the reaction SiF2N(CH3)2* → SiFN(CH3)2* + F* on Si-terminated hexagonal MoSi2(10-11)
functional: optB88-vdW//rev-vdW-DF2
remark: the same calculation in rev-vdW-DF2 missed its lab check; the surface itself rearranges; the barrier may be too low, as DFT didn't follow the whole path
activation energy from the adsorbed reactant: 0.77 eV